Calculated properties

Q: What does PBEsol give for a Cl-for-Te substitution (next to 1 Pt and 2 V) in a sheet of V₂PtTe₆ (1/18 substitution)?
A: The vacuum work function is 4.85 eV.

Task: estimate the r2SCAN result for neutral Pt on the Co site (site 1 of 2) in PtCo₆Ir [P6̄m2] (calculated in a cell of 24 atoms).
Answer: near-Fermi-level density of states (DOS, window half-width ≈ 0.4 eV) 0.747 states/eV per atom, spin polarisation near the Fermi level -51.82 %, net spin magnetization integrated over the cell 36 μ_B and maximum site-projected spin moment 2.022 μ_B

Q: What does HSE06 give for a Pb-for-Ga substitution in GaMo₃Se₃ [P6₃/m] (1/4 substitution)?
A: The calculated E_gap (HOMO-LUMO) is 0.000 eV.

Task: estimate the r2SCAN result for a neutral Zn monovacancy (site 3 of 7) in ordered Mg₀.₁₂₅Zn₀.₈₇₅O [Cm] (32-atom supercell, referenced to the pure elements).
Answer: formation energy 6.07 eV

Q: What does r2SCAN+rVV10 give for the (110) surface of HgPb2Br4 [C2/m] (12.7 Å film)?
A: The EA is 3.90 eV.

Q: What does PBEsol give for ordered Sr₀.₅Ca₀.₅Sn₃ [R3̄m]?
A: The near-Fermi-level density of states (DOS, window half-width ≈ 0.4 eV) is 0.459 states/eV per atom.

Q: What does PBEsol+DMFT give for ZnPt₂RhO₆ [Cmmm]?
A: The largest local d moment surviving at long times in the paramagnet is 0.219 μ_B and the max. instantaneous d moment is 1.229 μ_B.

Task: estimate the r2SCAN result for Ru₃WSi₂(101) [P4/mmm] (film 11.0 angstroms in thickness).
Answer: mean nearest-neighbor separation 2.466 Å, vertical distance between the film's topmost and bottommost nuclei 9.898 Å and minimum nearest-neighbour distance 2.386 Å

Q: What does r2SCAN give for the (100) surface of Nb6NiCu [I4/mmm] (9.3 Å film)?
A: The vacuum work function is 4.40 eV.

Q: What does SG4 give for In₈AuAg₃ [P422]?
A: The V/N is 21.6 Å³ per atom.

Q: What does HSE06 give for an Ag-for-Sr substitution (next to 1 Br, 2 Cl and 3 P) in Sr₄P₂ClBr [P2/m] (1/16 substitution)?
A: The calculated largest gap near EF is 1.690 eV, the calculated E_gap (HOMO-LUMO) is 0.026 eV, the net spin magnetization integrated over the cell is 1 μ_B and the maximum site-projected spin moment is 0.189 μ_B.

Task: estimate the r2SCAN result for a Zr-for-Nb substitution (site 2 of 2) in ordered Ta₀.₅Nb₂.₅Ir [P4̄m2] (1/20 substitution).
Answer: length of lattice vector a 5.150 Å, c lattice constant 5.174 Å, ⟨d⟩ from the doped site to its 14 NNs 3.019 Å and volume change per atom 0.585 %